Simulation summary

Cs₂TiI₄ [Fmmm] / r²SCAN+U+rVV10 / splitting between the top valence band and the next same-spin band 0.02 eV
Sr₂PuO₅ [C2/c] / r²SCAN / splitting between the top valence band and the next same-spin band 0.08 eV
Ba₂FeNbO₆ [P6₃/mmc] / r²SCAN+U / splitting between the top valence band and the next same-spin band 0.00 eV
Ca₃Cr₂O₇ [Cmc2₁] / r²SCAN+U / splitting between the top valence band and the next same-spin band 0.00 eV
Cu₂MnO₅ [P1̄] / r²SCAN+U / splitting between the top valence band and the next same-spin band 0.07 eV
Mn₃CrSn₂(PO₄)₆ [P1] / r²SCAN+U / splitting between the top valence band and the next same-spin band 0.05 eV
AcAlRuO₆ [P3̄1c] / r²SCAN / splitting between the top valence band and the next same-spin band 0.00 eV
Tl₄CeY₃S₈ [R3̄m] / r²SCAN+rVV10 / splitting between the top valence band and the next same-spin band 1.00 eV / energy offset to the valence-band maximum of the other spin channel 0.97 eV
Tl₂LaPuSe₄ [P2/m] / r²SCAN+rVV10 / splitting between the top valence band and the next same-spin band 0.04 eV
InRhPuO₆ [P3̄1c] / r²SCAN / splitting between the top valence band and the next same-spin band 0.38 eV
Ba2Ag3US6 [C2/m] / r²SCAN+rVV10 / splitting between the top valence band and the next same-spin band 0.04 eV
Ba₂CeUO₆ [C2/m] / r²SCAN+U / splitting between the top valence band and the next same-spin band 2.83 eV / energy offset to the valence-band maximum of the other spin channel 1.61 eV
Sr₃FeN₃ [Cmcm] / r²SCAN / splitting between the top valence band and the next same-spin band 0.06 eV
Tl3CrS3 [P21/m] / r²SCAN+rVV10 / splitting between the top valence band and the next same-spin band 0.21 eV
AuSe6Br2 [P-1] / r²SCAN+rVV10 / splitting between the top valence band and the next same-spin band 0.36 eV
K₂NaVBr₆ [Fm3̄m] / r²SCAN+U+rVV10 / splitting between the top valence band and the next same-spin band 0.01 eV
BiFeO₃ [R3m] / r²SCAN+U / splitting between the top valence band and the next same-spin band 0.00 eV
LiCeSn₂Br₈ [P2/m] / r²SCAN+U / splitting between the top valence band and the next same-spin band 0.10 eV / energy offset to the valence-band maximum of the other spin channel 0.08 eV
ZnMnO(PO₄) [C2/c] / r²SCAN+U / splitting between the top valence band and the next same-spin band 0.01 eV
Sr₃Mn₂PuO₉ [C2/m] / r²SCAN+U / splitting between the top valence band and the next same-spin band 0.08 eV
RaSrCuO3 [C2/m] / r²SCAN / splitting between the top valence band and the next same-spin band 0.00 eV
CuSbAsO6 [C2/c] / r²SCAN / splitting between the top valence band and the next same-spin band 0.30 eV
KFe(SO4)2 [C2/m] / r²SCAN+U / splitting between the top valence band and the next same-spin band 0.09 eV
Rb₃IrO₄ [I4/mmm] / r²SCAN / splitting between the top valence band and the next same-spin band 0.00 eV